When a-Si₃₄.₇Sr₇.₁O₂₁.₅N₃₆.₇ is calculated with r2SCAN with HSE06's shift (remark: a learned potential made the glass), the theoretical optical band gap (Tauc) is 4.712 eV and the real part of the refractive index at 633 nm is 1.858.

When Fe-Co-Zr metallic glass (34 at.% Co and 13 at.% Zr, balance Fe) is calculated with r2SCAN meta-GGA (remark: a learned potential made the glass), the dens. is 7.869 g/cm³, the mean coordination number is 12.573, the average bond distance is 2.644 angstrom and the ΔE_form is 0.009 eV atom⁻¹.